Calculated properties

r2SCAN gives an O atom (bonded to 2 In and 1 Ga; 3.75 Å from the defect) at interstitial H (charge -1; as a hydroxyl; nearest metals Zn at 2.6 Å, Ga at 2.7 Å, In at 2.7 Å, In at 2.7 Å and Zn at 3.1 Å) in amorphous mixed oxide of indium, gallium and zinc in the atomic proportions 2:1:1 (remark: not checked against measurements; a learned potential made the glass; it may ionize in a larger cell; metals trap two of the electrons, and in HSE06 such forms are almost never as stable as charge +1; without the cell's charged background, about 0.2 eV higher per unit of positive charge; with the core hole its sign may differ) an initial-state ΔBE(O 1s) vs. the O mean in the defect-free film of -0.04 eV and an initial-state contribution to the O 1s binding energy shift, referenced to the same atom with no defect present of 0.04 eV.
rev-vdW-DF2 gives the band of the Rh-O stretch of O bonded to Mo and Rh (2 modes per cell) at the reacting site after the step MoO2Cl2 → MoO2Cl* + Cl* on bare Rh(111) (1.0 nm² cell) (remark: the product may have lower forms) an avg. bond length (stretching bonds) of 2.115 Å.
DLPNO-CCSD(T)/CBS//B3LYP-D4 plus ωB97M-V/SMD solvation gives Si–Si oxidation by HO<sub>2</sub>⁻(aq) in silicon modeled as the Si(SiH<sub>3</sub>)F<sub>2</sub>-SiH<sub>3</sub> cluster (explicit solvation by 2 extra waters, 1 molar etchant, oxidation in more than one elementary step) (remark: this method missed its lab check; the change with temperature is unreliable) a per-bond log10 TST rate (rate in s⁻¹) for 1 M etchant at T = 80 °C of 7.3.
r2SCAN predicts that Ni at the coincidence interface of Cu(111) with Ta-terminated trigonal Ta2N(0001) (one solute atom per 0.72 nm², matched at 13:9 surface cells, rotated by 13.9°, Ta2N strained by -1.2% and -1.2%) (remark: not checked against measurements; an idealized interface, with no sites tried inside the Ta2N; the conductor would break within itself first) has a surface segregation energy, substitutional solute in bulk Cu to the Cu fracture surface, negative if bound of 0.03 eV.